DFT results

At the DFT-r2SCAN level, the (1 1 0) surface plane of B1 cadmium oxide (6.6 Å slab) shows a surface energy σ of 1.45 J/m^2. As measured, CdO (Fm-3m) has a mean surface energy of 0.5 J/m² (rough surface enthalpy from heat of dissolution of powder, heat of solution calorimetry).